First-principles data

formula, space group, case, functional, result
Sc₄ZrNi₅, No. 123, "(110)-oriented surface, 6.6 Å slab", r2SCAN+rVV10, specific surface energy 1.66 J m⁻²
La₂Zn₃MnGe₄, No. 115, "neutral manganese self-interstitial, supercell of 30 atoms", r2SCAN, DOS within ~0.4 eV of E_F 0.347 states/eV per atom; spin polarization near the Fermi level -29.70 %; cell spin magnetic moment 13.68 μ_B; highest spin moment of any atom 3.941 μ_B